DFT results

Q: What does DFT-r2SCAN give for intermetallic NbMo in #65?
A: The elastic modulus c44 is 118 GPa, the elastic modulus c55 is 69.0 GPa and the elastic modulus c66 is 37.9 GPa.

Task: estimate the DFT-r2SCAN result for strontium selenite (SrSeO3) in #11.
Answer: elastic modulus c44 16.5 GPa, elastic modulus c55 30.9 GPa, elastic modulus c66 39.9 GPa, elastic modulus c15 8.8 GPa, elastic modulus c25 6.8 GPa and elastic modulus c35 16.5 GPa

Task: estimate the DFT-r2SCAN result for magnesium platinum germanide (MgPt2Ge) in #63.
Answer: elastic modulus c11 144 GPa, elastic modulus c12 121 GPa, elastic modulus c13 121 GPa, elastic modulus c22 217 GPa, elastic modulus c23 126 GPa and elastic modulus c33 293 GPa

Task: estimate the DFT-r2SCAN result for intermetallic Ba3AgAu2 in #65.
Answer: elastic modulus c11 50.1 GPa, elastic modulus c12 25.4 GPa, elastic modulus c13 22.2 GPa, elastic modulus c22 51.4 GPa, elastic modulus c23 22.6 GPa and elastic modulus c33 54.5 GPa

Task: estimate the r2SCAN+U+rVV10 result for CoO2 in C2/m.
Answer: elastic modulus c11 360 GPa, elastic modulus c12 114 GPa, elastic modulus c13 22.9 GPa, elastic modulus c22 291 GPa, elastic modulus c23 21.7 GPa and elastic modulus c33 51.8 GPa

Task: estimate the DFT-r2SCAN result for intermetallic Sc3Pd2In in #123.
Answer: elastic modulus c11 147 GPa, elastic modulus c12 72.1 GPa, elastic modulus c13 80.6 GPa, elastic modulus c33 124 GPa, elastic modulus c44 49.7 GPa and elastic modulus c66 42.3 GPa

Task: estimate the DFT-r2SCAN result for iron palladium platinum phosphide (FePd4PtP) in #123.
Answer: elastic modulus c11 270 GPa, elastic modulus c12 182 GPa, elastic modulus c13 138 GPa, elastic modulus c33 300 GPa, elastic modulus c44 70.7 GPa and elastic modulus c66 115 GPa

Q: What does DFT-r2SCAN give for La2Ni4GeP3 in #115?
A: The elastic modulus c11 is 216 GPa, the elastic modulus c12 is 88.4 GPa, the elastic modulus c13 is 103 GPa, the elastic modulus c33 is 206 GPa, the elastic modulus c44 is 95.6 GPa and the elastic modulus c66 is 60.1 GPa.

Q: What does r2SCAN+U give for ZnCo(HPO3)2·5H2O in #2?
A: The elastic modulus c24 is 0.9 GPa, the elastic modulus c25 is -4.7 GPa, the elastic modulus c26 is -0.8 GPa, the elastic modulus c34 is 3.3 GPa, the elastic modulus c35 is 0.5 GPa and the elastic modulus c36 is 2.0 GPa.

Task: estimate the DFT-r2SCAN result for Sr7H12Br2 in #174.
Answer: elastic modulus c11 71.7 GPa, elastic modulus c12 20.2 GPa, elastic modulus c13 21.7 GPa, elastic modulus c33 81.2 GPa and elastic modulus c44 30.7 GPa

Task: estimate the r2SCAN+rVV10 result for C12H11CdCl2N5O3 in #2.
Answer: elastic modulus c44 10.8 GPa, elastic modulus c55 15.2 GPa, elastic modulus c66 5.8 GPa, elastic modulus c14 -4.1 GPa, elastic modulus c15 -1.7 GPa and elastic modulus c16 0.8 GPa

Task: estimate the r2SCAN+U result for Co2P2O7·2H2O in P21/c.
Answer: elastic modulus c44 47.0 GPa, elastic modulus c55 32.7 GPa, elastic modulus c66 32.1 GPa, elastic modulus c15 -11.6 GPa, elastic modulus c25 -8.9 GPa and elastic modulus c35 -3.2 GPa

Task: estimate the DFT-r2SCAN result for Sr4InGa3 in Pmm2.
Answer: elastic modulus c44 20.3 GPa, elastic modulus c55 17.0 GPa and elastic modulus c66 26.9 GPa

Task: estimate the r2SCAN+rVV10 result for SrB2Se4 in #148.
Answer: elastic modulus c11 74.2 GPa, elastic modulus c12 34.9 GPa, elastic modulus c13 12.0 GPa, elastic modulus c33 27.8 GPa, elastic modulus c44 3.5 GPa and elastic modulus c14 -1.9 GPa

Q: What does DFT-r2SCAN give for intermetallic Zr3Co2AuAl3 in #189?
A: The elastic modulus c11 is 247 GPa, the elastic modulus c12 is 70.8 GPa, the elastic modulus c13 is 106 GPa, the elastic modulus c33 is 199 GPa and the elastic modulus c44 is 104 GPa.

Q: What does DFT-r2SCAN give for iridium copper boride (IrCuB) in #43?
A: The elastic modulus c11 is 287 GPa, the elastic modulus c12 is 112 GPa, the elastic modulus c13 is 190 GPa, the elastic modulus c22 is 296 GPa, the elastic modulus c23 is 161 GPa and the elastic modulus c33 is 348 GPa.

Q: What does r2SCAN+U give for barium iron oxide (Ba2Fe7O18) in #2?
A: The elastic modulus c24 is 3.9 GPa, the elastic modulus c25 is 0.0 GPa, the elastic modulus c26 is -0.6 GPa, the elastic modulus c34 is -20.7 GPa, the elastic modulus c35 is -19.1 GPa and the elastic modulus c36 is 1.8 GPa.

Q: What does DFT-r2SCAN give for intermetallic Mg12RuZn6 in #148?
A: The elastic modulus c11 is 106 GPa, the elastic modulus c12 is 40.0 GPa, the elastic modulus c13 is 24.5 GPa, the elastic modulus c33 is 94.3 GPa, the elastic modulus c44 is 20.3 GPa and the elastic modulus c14 is 3.3 GPa.

Q: What does r2SCAN+U give for iron titanium oxide (Fe7Ti5O18) in #1?
A: The elastic modulus c11 is 266 GPa, the elastic modulus c12 is 141 GPa, the elastic modulus c13 is 130 GPa, the elastic modulus c22 is 286 GPa, the elastic modulus c23 is 156 GPa and the elastic modulus c33 is 315 GPa.

Q: What does r2SCAN+rVV10 give for TlAsO3 in #148?
A: The elastic modulus c15 is -6.5 GPa.

Task: estimate the DFT-r2SCAN result for strontium iron germanide (SrFeGe) in #129.
Answer: elastic modulus c11 114 GPa, elastic modulus c12 17.3 GPa, elastic modulus c13 34.5 GPa, elastic modulus c33 55.1 GPa, elastic modulus c44 32.5 GPa and elastic modulus c66 48.2 GPa

Q: What does r2SCAN+rVV10 give for aluminum bismuth antimonide (Al2BiSb) in #122?
A: The elastic modulus c11 is 78.4 GPa, the elastic modulus c12 is 38.5 GPa, the elastic modulus c13 is 38.6 GPa, the elastic modulus c33 is 78.4 GPa, the elastic modulus c44 is 37.6 GPa and the elastic modulus c66 is 37.5 GPa.

Task: estimate the r2SCAN+rVV10 result for ordered La3PSe0.5S1.5 in #12.
Answer: elastic modulus c46 -12.3 GPa

Q: What does DFT-r2SCAN give for MnGa2Se3S in P1?
A: The elastic modulus c44 is 32.8 GPa, the elastic modulus c55 is 32.9 GPa, the elastic modulus c66 is 27.6 GPa, the elastic modulus c14 is 1.1 GPa, the elastic modulus c15 is -3.2 GPa and the elastic modulus c16 is 3.5 GPa.

Q: What does DFT-r2SCAN give for intermetallic FePt12Al3 in #123?
A: The elastic modulus c11 is 340 GPa, the elastic modulus c12 is 204 GPa, the elastic modulus c13 is 202 GPa, the elastic modulus c33 is 344 GPa, the elastic modulus c44 is 118 GPa and the elastic modulus c66 is 119 GPa.

Q: What does DFT-r2SCAN give for intermetallic Fe7Ga3 in #12?
A: The elastic modulus c46 is 0.1 GPa.

Task: estimate the r2SCAN+rVV10 result for rubidium silver selenide (RbAgSe) in #194.
Answer: elastic modulus c11 82.0 GPa, elastic modulus c12 37.1 GPa, elastic modulus c13 16.0 GPa, elastic modulus c33 35.5 GPa and elastic modulus c44 16.6 GPa

Q: What does r2SCAN+rVV10 give for Au2Se3 in C2/c (remark: elastically unstable)?
A: The elastic modulus c11 is 118 GPa, the elastic modulus c12 is 49.3 GPa, the elastic modulus c13 is 34.0 GPa, the elastic modulus c22 is 72.7 GPa, the elastic modulus c23 is 32.8 GPa and the elastic modulus c33 is 33.3 GPa.

Q: What does DFT-r2SCAN give for hafnium chromium boride (HfCrB4) in #65?
A: The elastic modulus c11 is 622 GPa, the elastic modulus c12 is 82.7 GPa, the elastic modulus c13 is 111 GPa, the elastic modulus c22 is 603 GPa, the elastic modulus c23 is 119 GPa and the elastic modulus c33 is 470 GPa.

Task: estimate the DFT-r2SCAN result for Sc4SiPSe2 in #10.
Answer: elastic modulus c46 15.7 GPa

Task: estimate the DFT-r2SCAN result for KSrBe2(BO3)2F in #176.
Answer: elastic modulus c11 228 GPa, elastic modulus c12 79.9 GPa, elastic modulus c13 59.0 GPa, elastic modulus c33 127 GPa and elastic modulus c44 27.0 GPa

Task: estimate the DFT-r2SCAN result for intermetallic HoCo3Cu2 in #191.
Answer: elastic modulus c11 223 GPa, elastic modulus c12 102 GPa, elastic modulus c13 80.1 GPa, elastic modulus c33 212 GPa and elastic modulus c44 50.4 GPa